DFT (r2SCAN) predicts that a (001)-oriented surface of Ta₇Nb₈PbC₁₆ [P1̄] has a γ_surf of 1.24 J/m2. DFT (r2SCAN) gives LaNi₂Cu₂Al [Cmmm] a magnetic moment per atom of 0.00 μB per atom.